Computed values

r2SCAN+rVV10 run on clean GaN(10-10) surface, etch step NF3(g) → 3 F (each on 1 Ga) + N (on 1 N), which frees N2, with the surface's Ga-N formed, and Ga-N and Ga-N parted (NF3 breaking its N-F bond), periodic slab with a lateral area of 0.99 nm² finished: scissile F–N bond length in the transition structure = 1.63 Å, lower-bound value of the transition structure's imaginary frequency = 260 cm⁻¹